{"formula": "SiC", "sg": "P-3m1", "case": "carriers: holes", "xc": "PBEsol, with HSE06's band energies", "μp along the axis of maximum hole mobility, from full matrix elements [cm2/V·s]": 170, "μh ⊥ c (tetragonal, trigonal or hexagonal) [cm2/V·s]": 170, "c-axis hole mobility (tetragonal, trigonal or hexagonal crystal) [cm2/V·s]": 0.0, "μ(m*_DOS/m0)^(3/2) for holes [cm2/V·s]": 460, "momentum relaxation time τm for holes [fs]": 66, "magnitude of the Seebeck coefficient at a hole concentration of 10¹⁸ cm⁻³ in that model [uV/K]": 540}
{"formula": "cubic BAs", "case": "carriers: holes", "xc": "PBEsol, with HSE06's band energies", "μp along the axis of maximum hole mobility, from full matrix elements [cm2/V·s]": 2400, "μ(m*_DOS/m0)^(3/2) for holes [cm2/V·s]": 990, "momentum relaxation time τm for holes [fs]": 480, "magnitude of the Seebeck coefficient at a hole concentration of 10¹⁸ cm⁻³ in that model [uV/K]": 360, "relative contribution of acoustic modes to the resistivity of holes, to the nearest 5% [%]": 50, "density of states effective mass m*d of holes from HSE06 bands [m₀]": 0.56}
{"formula": "BeSiAs2", "sg": "Pmc21", "case": "carriers: holes", "xc": "PBEsol, with HSE06's band energies", "μp along the axis of maximum hole mobility, from full matrix elements [cm2/V·s]": 1600, "μ(m*_DOS/m0)^(3/2) for holes [cm2/V·s]": 270, "momentum relaxation time τm for holes [fs]": 280, "magnitude of the Seebeck coefficient at a hole concentration of 10¹⁸ cm⁻³ in that model [uV/K]": 310, "relative contribution of acoustic modes to the resistivity of holes, to the nearest 5% [%]": 15, "density of states effective mass m*d of holes from HSE06 bands [m₀]": 0.36}
{"formula": "SiP", "sg": "P42/m", "case": "carriers: holes", "xc": "PBEsol, with HSE06's band energies", "μp along the axis of maximum hole mobility, from full matrix elements [cm2/V·s]": 53, "μh ⊥ c (tetragonal, trigonal or hexagonal) [cm2/V·s]": 53, "c-axis hole mobility (tetragonal, trigonal or hexagonal crystal) [cm2/V·s]": 9, "μ(m*_DOS/m0)^(3/2) for holes [cm2/V·s]": 63, "momentum relaxation time τm for holes [fs]": 22, "magnitude of the Seebeck coefficient at a hole concentration of 10¹⁸ cm⁻³ in that model [uV/K]": 460}
{"formula": "MoSeS", "sg": "P63mc", "case": "carriers: holes", "xc": "PBEsol, with HSE06's band energies", "μp along the axis of maximum hole mobility, from full matrix elements [cm2/V·s]": 510, "mobility of holes parallel to the basal plane [cm2/V·s]": 510, "c-axis hole mobility (tetragonal, trigonal or hexagonal crystal) [cm2/V·s]": 200, "μ(m*_DOS/m0)^(3/2) for holes [cm2/V·s]": 240, "momentum relaxation time τm for holes [fs]": 160, "magnitude of the Seebeck coefficient at a hole concentration of 10¹⁸ cm⁻³ in that model [uV/K]": 400}
{"formula": "AlMg2AgTe4", "sg": "I-42m", "case": "carriers: holes", "xc": "PBEsol, with HSE06's band energies", "μp along the axis of maximum hole mobility, from full matrix elements [cm2/V·s]": 85, "μh ⊥ c (tetragonal, trigonal or hexagonal) [cm2/V·s]": 55, "c-axis hole mobility (tetragonal, trigonal or hexagonal crystal) [cm2/V·s]": 85, "μ(m*_DOS/m0)^(3/2) for holes [cm2/V·s]": 46, "momentum relaxation time τm for holes [fs]": 30, "magnitude of the Seebeck coefficient at a hole concentration of 10¹⁸ cm⁻³ in that model [uV/K]": 430}
{"formula": "Au3Rb4Br", "sg": "Im-3m", "case": "carriers: holes", "xc": "PBEsol, with HSE06's band energies", "μp along the axis of maximum hole mobility, from full matrix elements [cm2/V·s]": 100, "μ(m*_DOS/m0)^(3/2) for holes [cm2/V·s]": 11, "momentum relaxation time τm for holes [fs]": 14, "magnitude of the Seebeck coefficient at a hole concentration of 10¹⁸ cm⁻³ in that model [uV/K]": 310, "relative contribution of acoustic modes to the resistivity of holes, to the nearest 5% [%]": 0.00, "density of states effective mass m*d of holes from HSE06 bands [m₀]": 0.23}
{"formula": "LaTlS2", "sg": "R-3m", "case": "carriers: holes", "xc": "PBEsol, with HSE06's band energies", "μp along the axis of maximum hole mobility, from full matrix elements [cm2/V·s]": 85, "μh ⊥ c (tetragonal, trigonal or hexagonal) [cm2/V·s]": 62, "c-axis hole mobility (tetragonal, trigonal or hexagonal crystal) [cm2/V·s]": 85, "μ(m*_DOS/m0)^(3/2) for holes [cm2/V·s]": 18, "momentum relaxation time τm for holes [fs]": 16, "magnitude of the Seebeck coefficient at a hole concentration of 10¹⁸ cm⁻³ in that model [uV/K]": 350}
{"formula": "SnAl2Te", "sg": "I-42d", "case": "carriers: holes", "xc": "PBEsol, with HSE06's band energies", "μp along the axis of maximum hole mobility, from full matrix elements [cm2/V·s]": 230, "μh ⊥ c (tetragonal, trigonal or hexagonal) [cm2/V·s]": 220, "c-axis hole mobility (tetragonal, trigonal or hexagonal crystal) [cm2/V·s]": 230, "μW for holes [cm2/V·s]": 130, "momentum relaxation time τm for holes [fs]": 66, "magnitude of the Seebeck coefficient at a hole concentration of 10¹⁸ cm⁻³ in that model [uV/K]": 420}
{"formula": "GaAgSi2As2P2", "sg": "C2", "case": "carriers: holes", "xc": "PBEsol, with HSE06's band energies", "μp along the axis of maximum hole mobility, from full matrix elements [cm2/V·s]": 340, "μ(m*_DOS/m0)^(3/2) for holes [cm2/V·s]": 110, "momentum relaxation time τm for holes [fs]": 51, "magnitude of the Seebeck coefficient at a hole concentration of 10¹⁸ cm⁻³ in that model [uV/K]": 400, "relative contribution of acoustic modes to the resistivity of holes, to the nearest 5% [%]": 10, "density of states effective mass m*d of holes from HSE06 bands [m₀]": 0.71}